Simulation summary

- Bi4S3Te3, two-dimensional structure: PBE+D4 ionisation energy 5.77 eV
- indium sulfide (InS), two-dimensional structure: HSE06@PBE ionisation energy 6.92 eV